aluminium nitride (AlN), Ru on the Al site (RuAl), charge +2, spin 1/2, about Cs symmetry, nucleus: Ru with 4 N at 1.86 to 1.96 Å, part of the defect and with the most spin | HSE06 (remark: transition-metal guests' couplings missed their lab check; the orbital term is left out, and may be large) | ¹⁰¹Ru HFC tensor eigenvalue with the smallest absolute value -2.97 MHz | intermediate-magnitude principal value of the ¹⁰¹Ru hyperfine tensor 73.3 MHz | principal component of the ruthenium-101 hyperfine interaction with the greatest magnitude 100 MHz | A_iso core-polarization term for ¹⁰¹Ru 19.2 MHz
alpha-aluminium oxide, Ru interstitial (Ru_i), charge +1, spin 1/2, about Ci symmetry, nucleus: Ru with 6 O at 2.08 to 2.23 Å and 2 Al at 2.23 to 2.24 Å, part of the defect and with the most spin | HSE06 (remark: transition-metal guests' couplings missed their lab check; the orbital term is left out, and may be large) | ¹⁰¹Ru HFC tensor eigenvalue with the smallest absolute value -25.5 MHz | intermediate-magnitude principal value of the ¹⁰¹Ru hyperfine tensor 71.3 MHz | principal component of the ruthenium-101 hyperfine interaction with the greatest magnitude 81.6 MHz | A_iso core-polarization term for ¹⁰¹Ru 20.9 MHz